Calculated properties

InGaS2 (P-6m2); vdW-DF-cx; energy of formation: -0.74 eV per atom
scandium yttrium gallium nitride (Sc2YGa3N6) (Cm); MACE-MPA-0 (machine-learned potential); energy of formation: -0.90 eV per atom
strontium lead titanium oxide (SrPbTi2O6) (Pmm2); SevenNet-l3i5 (machine-learned potential); energy of formation: -2.73 eV per atom
ordered Ge0.5SiSn0.5C (P3m1); rSCAN (remark: doubtful: it includes the strain energy of another functional's geometry); energy of formation: 0.38 eV per atom
Co1 O1 Pd1 S1 (R3m); DFT (PBEsol); energy of formation: -0.59 eV per atom
Ge1 O4 Zr1 (I-4m2); DFT (PBE); energy of formation: -2.44 eV per atom
gadolinium iron carbide (Gd2Fe17C3) (R-3m); PBE+U; energy of formation: -0.07 eV per atom
barium strontium titanium oxide (Ba2SrTi3O9) (Cmmm); LAK (remark: doubtful: it includes the strain energy of another functional's geometry); energy of formation: -3.48 eV per atom
C1 N1 Nb1 Ti1 (P4/mmm); DFT (PBE) (remark: doubtful: it includes the strain energy of another functional's geometry); energy of formation: -1.07 eV per atom
4H-SrMnO3 (P63/mmc); DFT (PBEsol) (remark: not the ground state); energy of formation: -2.39 eV per atom
yttrium manganese carbide (YMnC) (P4/nmm); r2SCAN meta-GGA (remark: doubtful: it includes the strain energy of another functional's geometry); energy of formation: -0.19 eV per atom
Bi2O3 (P-421c); MACE-MPA-0 (machine-learned potential); energy of formation: -1.36 eV per atom [experimental value: Bi2O3 (P21/c): formation enthalpy -573.9 kJ/mol, or -1.19 eV/atom]
Ni1 Sb1 Te4 (P2/m); DFT (PBEsol) (remark: doubtful: it includes the strain energy of another functional's geometry); energy of formation: -0.09 eV per atom
Lu4PtAuAg2 (R-3m); DFT (PBEsol); energy of formation: -0.75 eV per atom
alpha-WP2; optB86b-vdW (remark: doubtful: it includes the strain energy of another functional's geometry); energy of formation: -0.40 eV per atom
tantalum tin sulfide (TaSnS4) (P2/m); PET-OMat-S (machine-learned potential) (remark: doubtful: it includes the strain energy of another functional's geometry); energy of formation: -0.67 eV per atom
barium osmium aluminum sulfide (Ba2OsAlS6) (Fm-3m); MACE-MPA-0 (machine-learned potential); energy of formation: -0.95 eV per atom
ordered MgS0.5Se0.5 (P3m1); MACE-MPA-0 (machine-learned potential); energy of formation: -1.33 eV per atom
intermetallic NdLaCrGa6 (F-43m); r2SCAN meta-GGA (remark: doubtful: it includes the strain energy of another functional's geometry); energy of formation: -0.56 eV per atom
As1 In3 P1 Sb1 (P3m1); WC (remark: doubtful: it includes the strain energy of another functional's geometry); energy of formation: -0.13 eV per atom
Br2 F1 Na1 Sn1 (P4/mmm); DFT-LDA (remark: doubtful: it includes the strain energy of another functional's geometry); energy of formation: -1.53 eV per atom
ordered Zn0.5Hg0.5S0.5Te0.5 (P3m1); PET-OMat-S (machine-learned potential); energy of formation: -0.34 eV per atom
CoNiSn2 (Pmm2); rVV10 (remark: doubtful: it includes the strain energy of another functional's geometry); energy of formation: 0.09 eV per atom
intermetallic Ag5AuSn2 (Pmm2); DFT (PBEsol) (remark: doubtful: it includes the strain energy of another functional's geometry); energy of formation: -0.06 eV per atom
intermetallic W7Ta (P-4m2); DFT (PBEsol); energy of formation: 0.06 eV per atom
lead mercury tin telluride (Pb4HgSnTe6) (P-3m1); r²SCAN+rVV10; energy of formation: -0.37 eV per atom
intermetallic Ni2ZnPb (Fm-3m); r2SCAN meta-GGA; energy of formation: 0.10 eV per atom
GaAlN2 (Pmn21); MACE-MPA-0+D3(BJ) (machine-learned potential); energy of formation: -1.09 eV per atom
intermetallic AgCuIn (P3m1); r²SCAN+rVV10 (remark: doubtful: it includes the strain energy of another functional's geometry); energy of formation: 0.15 eV per atom
As2 In3 Sb1 (Pm); AM05 (remark: doubtful: it includes the strain energy of another functional's geometry); energy of formation: -0.18 eV per atom
barium silver arsenide (BaAgAs) (P63/mmc); SCAN (remark: doubtful: it includes the strain energy of another functional's geometry); energy of formation: -0.92 eV per atom
TaSbO5 (Amm2); DFT (PBE); energy of formation: -1.86 eV per atom